| Crystal | Space group | Case | Theory | Remark | Result |
|---|---|---|---|---|---|
| MgAu2Sn | Fm-3m, No. 225 | (110) slab, 4.8 Å thick | r²SCAN | - | calculated band gap 0.00 eV |
| YScSb2 | R-3m | Sn substituting for Sb, 1 in 14 | PET-OMat-S (machine-learned potential) | - | energy of substitution 1.15 eV |
| YPt2Si | Pnma, No. 62 | (100) slab, 10.9 Å thick | r2SCAN+SOC | - | D(E) averaged from about 0.2 eV below to about 0.2 eV above E_F 0.580 states/eV per atom |
| CoPdNi | C2/m, No. 12 | (100) slab, 21.3 Å thick | GGA-PBEsol | - | surface energy γ 2.08 J/m^2 |
| Y2Co2In | C2/c, No. 15 | - | GGA-PBEsol | - | D(E) averaged from about 0.4 eV below to about 0.4 eV above E_F 0.852 states/eV per atom; spin polarization ratio near the Fermi energy -5.98 %; modulus of rigidity (Hill average) 37.60 GPa; modulus of elasticity (Hill average) 99.79 GPa; highest Γ-point phonon frequency of the simulation cell 272.0 cm-1; largest local spin magnetic moment μ_spin 0.350 μ_B |
| InGa5As3Sb3 | Pmm2, No. 25 | neutral missing arsenic atom (v_As) (site 3 of 3), 24-atom supercell, referenced to the pure elements | DFT-LDA | doubtful: it includes the strain energy of another functional's geometry | energy of formation 3.03 eV |
| CoIn2 | I4/mcm, No. 140 | (101) slab, 4.2 Å thick | DFT-LDA | - | ionization potential 4.37 eV |
| Ge2Si5 | Cm, No. 8 | neutral missing germanium atom (v_Ge) (site 1 of 4), in the silicon-rich limit, using a cell of 42 atoms | PET-MAD-S 1.6 (machine-learned potential) | - | energy of formation 3.12 eV |
| Ni2CuAl5 | R3m | (11-20) surface, 6.9 Å film | HSE | - | electron work function 4.28 eV |
| Pb4Sn3S6Se | Cm, No. 8 | cadmium dopant on a lead site (Cd_Pb) (site 1 of 4), on 1 of 12 sublattice sites | HSE | - | calculated largest E_g near the Fermi energy 0.567 eV; calculated E_LUMO − E_HOMO 0.567 eV |
| Fe3Ir | Pmmn | (100) surface, 8.0 Å film | GGA-PBEsol | doubtful | net magnetic moment μ 0.44 μ_B/atom |
| PdAuSnSb | - | thin (11-20)-oriented layer, slab thickness of about 8 Å | r²SCAN | - | D(E) averaged from about 0.2 eV below to about 0.2 eV above E_F 0.416 states/eV per atom |
| YPt5Al2 | I4/mmm, No. 139 | - | r2SCAN+SOC | doubtful: it includes the strain energy of another functional's geometry | formation enthalpy -1.10 eV per atom |
| Zr3TaTe8 | R-3m, No. 166 | nanosheet, 2-layer stack | r2SCAN+D3(BJ) | - | cleavage energy 0.37 J/m^2 |
| Mn2SbVO6 | P21/c, No. 14 | - | MACE-MPA-0 (machine-learned potential) | not the ground state | softest optical mode frequency at q = 0 (negative if unstable) 70.92 cm-1 |
| Ti2AlSn | P4/mmm, No. 123 | hafnium dopant on a titanium site (Hf_Ti), on 1 of 16 sublattice sites | GGA-PBEsol | - | D(E) averaged from about 0.4 eV below to about 0.4 eV above E_F 0.761 states/eV per atom |